Calculated properties

1. F* on clean Cu(110), surface concentration 0.93E14 cm-2: RPBE shortest F(adsorbate)-Cu(surface) bond length 1.99 Å